Computed values

We ran BEEF-vdW on SrRh6GeAs3 in P-6m2, #187 and found that its density of states within about 0.4 eV of the Fermi energy is 0.472 states/eV per atom.
We ran optB88-vdW on a Pt dopant on an Au site (PtAu) (site 1 of 3) in Ba3Au4 in R-3, #148 (substituted fraction x = 1/16) and found that its density of states within about 0.4 eV of the Fermi energy is 0.495 states/eV per atom.